First-principles data

Within r²SCAN, a Cu substitutional on Pt (CuPt) (site 1 of 4) in RuPt9Pd2 (P4/mmm) (1 in every 18 substituted) is found to have a ΔE_sub of -0.2 eV. A Si substitutional on Ga (SiGa) (site 3 of 3) in Ga3Al5P5As3 (Cm) (1 in every 6 substituted) was studied in DFT-LDA, where its ΔE_sub equals 1.3 eV.